Task: estimate the HSE06+D3(BJ) result for ordered ReS0.5Se0.5Te in P3m1, #156.
Answer: DOS near EF (about ±0.2 eV) 0.434 states/eV per atom and largest atomic spin magnetic moment 0.808 μB

Task: estimate the AM05 result for Ta2Zr2MoP5 in P-6m2, #187.
Answer: DOS near EF (about ±0.2 eV) 0.589 states/eV per atom

Task: estimate the SCAN result for Ti5Cd in P2/m.
Answer: DOS near EF (about ±0.4 eV) 1.253 states/eV per atom

Task: estimate the rVV10 result for Ni9FeSn2 in Immm, #71.
Answer: magnetic moment 0.37 μB/atom